{"compound": "monoclinic Hf4Se9SnTe", "space_group": "Cm", "system": "free-standing 2D crystal, 2 monolayers", "method": "HSE06+D3", "cleavage energy [J/m²]": 0.24}
{"compound": "triclinic AgBSe2", "space_group": "P-1", "system": "free-standing 2D crystal, 2 monolayers", "method": "PET-MAD-S 1.6+D3(BJ) (machine-learned potential)", "cleavage energy [J/m²]": 0.24}
{"compound": "monoclinic Ga6SSeTe4", "space_group": "Cm", "system": "free-standing 2D crystal, 2 monolayers", "method": "r2SCAN+D3(BJ)", "cleavage energy [J/m²]": 0.27}
{"compound": "MoReS4", "space_group": "C2/m", "system": "sheet, 2 layers", "method": "r2SCAN+D3(BJ)", "cleavage energy [J/m²]": 0.45}
{"compound": "orthorhombic AgHS", "space_group": "Aem2", "system": "free-standing 2D crystal, thickness 1 layer", "method": "rVV10", "cleavage energy [J/m²]": 0.38}
{"compound": "tetragonal NbSeSi", "space_group": "P4/nmm", "system": "free-standing 2D crystal, 2 monolayers", "method": "r2SCAN+D3(BJ)", "cleavage energy [J/m²]": 0.55}
{"compound": "rhombohedral GeSbTe3", "space_group": "R-3", "system": "free-standing 2D crystal, 2 monolayers", "method": "r2SCAN+D3(BJ)", "cleavage energy [J/m²]": 0.31}
{"compound": "monoclinic Hf3S4Se4Ti", "space_group": "Pm", "system": "free-standing 2D crystal, 2 monolayers", "method": "rVV10", "cleavage energy [J/m²]": 0.41}
{"compound": "monoclinic vanadium cadmium chloride (V2CdCl6)", "space_group": "C2/m", "system": "free-standing 2D crystal, 2 monolayers", "method": "r2SCAN+rVV10", "remark": "not the ground state", "cleavage energy [J/m²]": 0.22}
{"compound": "YBiO2I2", "space_group": "P4mm", "system": "sheet, 1 layer", "method": "BEEF-vdW", "cleavage energy [J/m²]": 0.18}
{"compound": "monoclinic palladium tin sulfide (PdSnS4)", "space_group": "P2/m", "system": "free-standing 2D crystal, thickness 1 layer", "method": "r2SCAN+D3(BJ)", "cleavage energy [J/m²]": 0.36}
{"compound": "monoclinic IRhSe", "space_group": "P21/m", "system": "free-standing 2D crystal, 2 monolayers", "method": "r2SCAN+D3(BJ)", "cleavage energy [J/m²]": 0.30}